First-principles data

compound & space group & case & theory & remark & result \\
\hline
monoclinic (P21/c) Hf0.5Zr0.5O2 with Ca on 3.12% of the cation sites and compensating vacancies on 1.56% of the O sites & - & clamped to the polar phase's (001) plane at 0% biaxial strain, in its own lowest orientation, one quasi-random Zr16Hf15CaO63 cell & r²SCAN+rVV10 & - & crystallographic density 7.781 g cm⁻³; effective infrared-active mode frequency 347 1/cm \\
monoclinic (P21/c) Hf0.5Zr0.5O2 with Nd on 18.8% of the cation sites and compensating vacancies on 4.69% of the O sites & - & stress-free, one quasi-random Hf13Zr13Nd6O61 cell & r²SCAN+rVV10 & a more distorted form of the stress-free monoclinic phase is lower & crystallographic density 7.644 g cm⁻³; effective infrared-active mode frequency 321 1/cm \\
GaN (wurtzite), Mg content 16.7% and Si content 16.7% of cation sites & - & (0001) film, equibiaxial strain -2%, one SQS realization, cell contents Ga$_{32}$Mg$_{8}$Si$_{8}$N$_{48}$ & r²SCAN+rVV10 & - & crystallographic density 5.327 g cm⁻³; effective frequency of polar phonons polarized perpendicular to c 596 1/cm; c-axis effective polar phonon wavenumber 561 1/cm \\
polar orthorhombic (Pca21) HfO2 with Ti on 6.25% of the cation sites & - & (001) film at -2% biaxial strain, one quasi-random Hf30Ti2O64 cell & r²SCAN+rVV10 & - & crystallographic density 10.523 g cm⁻³; effective infrared-active mode frequency 324 1/cm \\
wurtzite AlN containing 50 at.% scandium relative to total cations & - & (0001) film, equibiaxial strain -1%, one SQS realization, cell contents Al$_{24}$Sc$_{24}$N$_{48}$ & r²SCAN+rVV10 & - & crystallographic density 3.468 g cm⁻³; effective frequency of polar phonons polarized perpendicular to c 598 1/cm; c-axis effective polar phonon wavenumber 434 1/cm \\
TaN & P-6m2 & randomly placed C atoms on N sites, 2.9 per 100 lattice sites, or 6% of the N sites & GGA-PBEsol & - & volumetric mass density 15.2 g cm⁻³; ΔV/V$_{0}$ vs. the defect-free crystal with equal site count (uncertainty ≥ 0.5 percentage points) 0.3 % \\
aluminum-doped tetragonal HfO$_{2}$ (space group P42/nmc) with Al on 12.5% of its cation sites and compensating vacancies on 3.12% of its O sites & - & relaxed lattice parameters and positions (zero stress), one Hf$_{28}$Al$_{4}$O$_{62}$ SQS, no configurational averaging & r²SCAN+rVV10 & the tetragonal cell is distorted, and is tetragonal only on average & crystallographic density 9.644 g cm⁻³; effective infrared-active mode frequency 233 1/cm \\
polar Pca2₁ phase of Hf$_{0.5}$Zr$_{0.5}$O$_{2}$ with 9.38 cat.% Ge & - & relaxed lattice parameters and positions (zero stress), one Zr$_{15}$Hf$_{14}$Ge$_{3}$O$_{64}$ SQS, no configurational averaging & r²SCAN+rVV10 & - & crystallographic density 7.942 g cm⁻³; effective infrared-active mode frequency 281 1/cm \\
solid Cu(C13H17N2)2 (C13H17N2 has SMILES CCN=C(C)C=C([N-]C)c1ccccc1) & - & molecular solid, P-1, 2 f.u. per primitive cell & rev-vdW-DF2 & - & dens. 1.282 g cm⁻³ \\
P21/c ZrO$_{2}$ with 3.12% of the cations replaced by Sr, charge-balanced by O vacancies at 1.56% site concentration & - & in-plane lattice fixed to the polar phase's (001) plane at -1% biaxial strain, most stable orientation of this phase, one Zr$_{31}$SrO$_{63}$ special quasirandom structure & r²SCAN+rVV10 & - & crystallographic density 5.885 g cm⁻³; effective infrared-active mode frequency 353 1/cm \\
zirconium-doped tetragonal HfO$_{2}$ (P42/nmc) at 25% cation substitution, dopants stacked in consecutive adjacent cation planes normal to the polar structure's c axis & - & no external stress, supercell composition Hf$_{24}$Zr$_{8}$O$_{64}$ & r²SCAN+rVV10 & - & crystallographic density 9.461 g cm⁻³; effective infrared-active mode frequency 161 1/cm \\
Pca2_1 Hf$_{0.5}$Zr$_{0.5}$O$_{2}$:Ge with 3.12% Ge on the cation sublattice and 3.12% uncompensated O vacancies on the O sublattice & - & relaxed lattice parameters and positions (zero stress), one Zr$_{16}$Hf$_{15}$GeO$_{62}$ SQS, no configurational averaging & r²SCAN+rVV10 & - & crystallographic density 8.038 g cm⁻³; effective infrared-active mode frequency 307 1/cm \\
aluminum-doped tetragonal ZrO$_{2}$ (space group P42/nmc) with Al on 6.25% of its cation sites and compensating vacancies on 1.56% of its O sites & - & in-plane lattice fixed to the polar phase's (001) plane at -3% biaxial strain, most stable orientation of this phase, one Zr$_{30}$Al$_{2}$O$_{63}$ special quasirandom structure & r²SCAN+rVV10 & - & crystallographic density 6.025 g cm⁻³; effective infrared-active mode frequency 248 1/cm \\
P21/c ZrO$_{2}$ with 18.8% of the cations replaced by Fe, charge-balanced by O vacancies at 4.69% site concentration & - & relaxed lattice parameters and positions (zero stress), one Zr$_{26}$Fe$_{6}$O$_{61}$ SQS, no configurational averaging & r²SCAN+rVV10 & an electronic state is unsure & crystallographic density 5.545 g cm⁻³; effective infrared-active mode frequency 341 1/cm \\
tetragonal polymorph of ZrO$_{2}$ (P42/nmc) with 3.12% of its cation sites taken by Mg and 3.12% by W & - & relaxed lattice parameters and positions (zero stress), one Zr$_{30}$MgWO$_{64}$ SQS, no configurational averaging & r²SCAN+rVV10 & - & crystallographic density 6.114 g cm⁻³; effective infrared-active mode frequency 206 1/cm \\
monoclinic (P21/c) HfO2 with Si on 6.25% of the cation sites and uncompensated vacancies on 1.56% of the O sites & - & stress-free, one quasi-random Hf30Si2O63 cell & r²SCAN+rVV10 & - & crystallographic density 9.795 g cm⁻³; effective infrared-active mode frequency 345 1/cm \\